single Sn adatom on a WS2 monolayer / r²SCAN+rVV10 / distance to the nearest S atom (at its lowest site): 2.56 Å / height above the clean surface's outermost atom (at its lowest site): 2.55 Å / Bader charge (at its lowest site): 0.27 e / magnitude of its Hirshfeld spin moment (at its lowest site): 1.40 μB
a single Au adatom on monolayer 1T-SnS2 / r²SCAN+rVV10 (remark: may depend on the cell and k-mesh) / distance to the nearest S atom (at the easiest hop's saddle): 2.34 Å / height above the clean surface's outermost atom (at the easiest hop's saddle): 1.24 Å / Bader charge (at the easiest hop's saddle): 0.20 e / magnitude of its Hirshfeld spin moment (at the easiest hop's saddle): 0.00 μB